the indium aluminum nitride InAlN2 (#156) (-1.5% uniaxial strain along [0001]) was studied in DFT-PBEsol, where its average volume per atom equals 13 Å³ per atom.
Within optB86b-vdW, MoSeTe (#160) is found to have an electron effective mass of 0.58 m0.
scheelite-type NaO4I was studied in DFT-PBE, where its unit-cell parameter a equals 5.433 Å, its c equals 12.21 Å, its mass density equals 3.943 g/cm³, its average nearest-neighbour interatomic distance equals 1.932 Å, its shortest bond length from Na to its first coordination sphere equals 2.582 Å and its longest Na–neighbour distance in the first coordination sphere equals 2.649 Å. Experimentally, NaO4I (I41/a) has a = 5.32, c = 11.93 Å (scheelite type) and a density of 4174 kg/m³ (tetragonal, 298 K).
the Mn-Pt-Ni compound Mn2PtNi5 (#123) (-1% uniaxial strain along [100]) was studied in DFT-PBEsol, where its N(E) within ~0.2 eV of EF equals 1.079 states/eV per atom, its spin polarization near the Fermi level equals 13.19 %, its largest local magnetic moment (spin contribution) equals 3.227 Bohr magnetons, its energy relative to the unstrained structure equals 0.652 meV atom⁻¹ and its stress along the uniaxial loading direction (positive for tension) equals -1.730 GPa.
the Ti-Ta-Nb-Co compound TiTa2NbCo8 (#160) (+1.6% uniaxial strain along [0001], other dimensions held) was studied in DFT-PBEsol, where its net spin moment equals 0.2 μB per atom.
Within HSE06@PBE, the tungsten molybdenum telluride WMoTe4 (#187) (-3% biaxial strain in the (0001) plane) is found to have a calculated minimum direct band gap of 1.492 eV.
GaB7N4P4 (#25) was studied in GFN1-xTB (tight binding), where its wavenumber of the lowest-lying optical phonon at the Brillouin zone centre (negative if imaginary) equals -251.3 1/cm.
Within revPBE, TaNbV2O10 (Pm) is found to have an electron effective mass of 1.34 m0.
the cesium potassium nickel fluoride CsKNiF6 (#216) was studied in DFT-PBEsol (remark: doubtful), where its directional harmonic mean hole mass ⟨1/mh*⟩⁻¹ equals 4.863 m0.
Within optB88-vdW, Sc3In2AlN6 (P3m1) (+0.75% biaxial strain in the (0001) plane) is found to have a calculated minimum direct band gap of 1.359 eV.
2H-WSe2 (#194) (+2.4% biaxial strain in the (0001) plane, other dimensions held) was studied in r2SCAN+rVV10, where its energy relative to the unstrained structure equals 17.28 meV atom⁻¹ and its mean in-plane stress (negative in compression) equals 5.367 GPa.
Ni2PtCuAl2 (P-4m2) was studied in DFT-PBEsol, where its E_f equals -0.2 eV per atom.